{"formula": "amorphous SiO₂ with a surface OH density of 4.1 nm⁻²", "case": "band of the antisymmetric C-H stretch of CH2 bonded to two C (2 modes per cell) at the reacting site after the step O-H* + SiMe3(NC4H8) → O-SiMe2(NC4H8)* + CH4, 1.5 nm² cell", "xc": "r2SCAN+rVV10", "remark": "not checked against measurements; one small patch, and a learned potential made the glass; the product may have lower forms", "infrared band strength per cell for out-of-plane polarisation [km/mol]": 15}